DFT results

gas-phase dissociation Ge(OH)(dmamp)⁻ (rearranged) → Ge(dmamp) + OH⁻, dmamp: 1-dimethylamino-2-methyl-2-propoxo by ωB97M-V//ωB97X-D3(BJ) (remark: not checked against measurements; the ion is at best metastable; a dipole-bound anion wouldn't show in this basis) => dissociation energy (T = 0 K) 2.42 eV
bilayer of GaSe-type Ga2SSe (Se-Ga-Ga-S from the bottom) on H-MoTe2 in AbA AbbA stacking, stacking listed bottom to top, anions in uppercase, layers strained to a common in-plane lattice constant by HSE06-D3(BJ) on r²SCAN+rVV10 geometries (remark: not checked against measurements) => electrostatic potential jump from the vacuum below to the vacuum above -200.1 mV
the gas-phase ligand exchange MoCp(CO)2(NO) + AlCl3 → MoCl(CO)2(NO) + AlCpCl2 by PBE0-D3(BJ)//ωB97X-D3(BJ) (remark: not checked against measurements) => enthalpy change of the reaction at 298 K 142.7 kJ/mol
wurtzite ZnO, phosphorus dopant on an oxygen site (P_O) by HSE06 (remark: not checked against measurements) => ZPL (h⁺ capture at q = -1) 1.74 eV, Franck-Condon shift d_FC for capture of a hole by a center of charge -1 0.59 eV, ⟨ħω⟩ (h⁺ capture, initial q = -1) 53 meV, lower bound on the Huang–Rhys factor S for hole capture in charge state -1 11.1, ΔE_b (classical, nonradiative hole capture, q = -1) 0.57 eV, emission peak energy for radiative hole capture in charge state -1 1.15 eV
adsorbed Si2H6 on bare amorphous InGaZnO4, coverage 0.86 per nm², reacted: split into SiOH3 (with O from the surface, unbound) and SiH3 (on O), 1 Si-Si bond opened by ωB97M-V//r²SCAN+rVV10 (remark: not checked against measurements; one small patch, and a learned potential made the glass; other products may be lower) => reactive adsorption energy E_ads vs. gas-phase adsorbate (more negative = stronger binding) -2.66 eV
gas-phase reaction La(SiMe3)Cl2 → LaCl2 + SiMe3 by a collision-limit estimate on PBE0-D3(BJ) (remark: not checked against measurements) => upper bound on log10(k∞/s⁻¹) at 200 °C -5.7, upper bound on log10(k∞/s⁻¹) at 300 °C -1.4, upper bound on log10(k∞/s⁻¹) at 400 °C 1.6
gas-phase dissociative ionization e⁻ + AlMe2(SMe) → AlMe2 + SMe⁺ + 2 e⁻ by B2GP-PLYP-D3(BJ)//ωB97X-D3(BJ) (remark: not checked against measurements) => E_th (thermochemical, 0 K) 13.03 eV
interstitial O impurity at a Σ17 asymmetric high-angle grain boundary in bcc Mo (61.9°, (1 -5 5)/(-7 -1 1)), rank 19 among 60 sites, lowest MLIP energy first, solute density 0.71 nm⁻² by LAK + Landauer transport (remark: the same calculation in r2SCAN missed its lab check on pure metals' clean boundaries) => RA_doped − RA_clean -0.043 fΩ m², areal resistance 0.982 fΩ m², average electron reflection coefficient, incident from the (1 -5 5) grain 51.9 %, average electron reflection coefficient, incident from the (-7 -1 1) grain 54.7 %, G/A (Landauer) 0.5433 ×10¹⁵ S/m²
the gas-phase reaction WO2(OiPr)2 → WO2H(OiPr) + Me2CO by r²SCAN-D4//PBE0-D3(BJ) (remark: not checked against measurements) => reaction enthalpy ΔH_r at T = 298 K 175.9 kJ/mol
reaction [Si(OH)4] + C6H6O ⇌ [Si(C6H5O)(OH)3] + H2O in aqueous solution, ligand, in any protonation state: phenolate by ωB97M-V/C-PCM//B3LYP-D4 with no outer waters (remark: not checked against measurements, and ωB97M-V/SMD's mean absolute error on binding constants is 8.1 log units) => base-10 logarithm of the equilibrium constant at 25 °C -3.5
TiN(100) (clean surface), reaction Mo(NMe2)4 → Mo(NMe2)3* + NMe2* (Mo(NMe2)4 = tetrakis(dimethylamido)molybdenum), simulation cell cross-section 1.16 nm² by r²SCAN+rVV10 (remark: a structure isn't fully relaxed; crowded by its periodic images) => net Bader charge of the reacting Ti atom at the TS 1.90 e, net Bader charge of the reacting Mo atom at the TS 1.33 e, net Bader charge of the reacting N atom at the TS -1.19 e
gaseous SiH3(OAc), name: (acetato)silane by ωB97M-V//ωB97X-D3(BJ) (remark: the ion is at best metastable) => C 2p character of the added electron's orbital in the geometry-optimised anion 46 %, O 2p character of the added electron's orbital in the geometry-optimised anion 27 %, H 1s character of the added electron's orbital in the geometry-optimised anion 9 %, C 2s character of the added electron's orbital in the geometry-optimised anion 7 %, Si 3p character of the added electron's orbital in the geometry-optimised anion 4 %, residual weight of the relaxed anion's extra-electron orbital after projecting out the occupied free-atom shells 6 %
2×1 reconstruction of the clean Ge(001) surface, reaction SiHCl3(g) → SiCl3* + H* (dissociative adsorption) at the two atoms of one dimer (bare Ge and bare Ge), periodic surface cell, 2.56 nm² by r²SCAN+rVV10 (remark: this method missed its lab check on barriers) => forward reaction barrier from the adsorbed state 0.58 eV, transition-state energy relative to the separated reactants 0.10 eV, E_a,rev 1.87 eV, E_a,overall (largest energy increase from any state to a later one) 0.58 eV
4H-SiC [P63mc], vacancy of C, 4H polytype, charge +1, spin 1/2, on the quasi-cubic site of C, about Cs symmetry, nucleus: C with 4 Si at 1.86 to 1.89 Å, 3.74 Å from the atom with the most spin, mean of 2 alike by DD-PBE0 on HSE06 geometries => carbon-13 contact hyperfine coupling 12.7 MHz, dipolar part of the ¹³C hyperfine interaction, (A∥ − A_iso)/2 2.44 MHz, local spin population from Voronoi analysis 0.024 electrons
CuAl2 [I4/mcm, no. 140], vacancy-mediated zirconium diffusion, occupying the Al lattice site, associated with a missing Al atom by RPBE on r²SCAN geometries (remark: not checked against measurements; an upper bound; activation energies built on it missed their lab check) => migration energy in the (110) plane 1.82 eV, upper bound on the barrier to 3D long-range migration, E_m 2.68 eV, highest transition-state energy among the impurity hops, referenced to the ground-state impurity–vacancy complex 1.68 eV
reaction Rh(CH2CHCH2)3(g) + 51/2 H2O2(g) → Rh(s) + 9 CO2(g) + 33 H2O(g) by rev-vdW-DF2 (remark: this method missed its lab check, putting depositions too far uphill) => reaction energy (electronic) -80.32 eV, reaction free energy at 200 °C with each gas at 1 bar -90.76 eV, reaction free energy at 300 °C with each gas at 1 bar -92.83 eV, reaction free energy at 400 °C with each gas at 1 bar -94.84 eV